Simulation summary

Task: estimate the MACE-MPA-0 (machine-learned potential) result for Cs2SrMnI2Br4 (space group I4/mmm, No. 139) (remark: doubtful: the cell and its end members may not have kept one structure).
Answer: Cs2SrMnBr6–Cs2SrMnI6 mixing energy (Fm-3m endmembers as reference) 2.196 meV atom⁻¹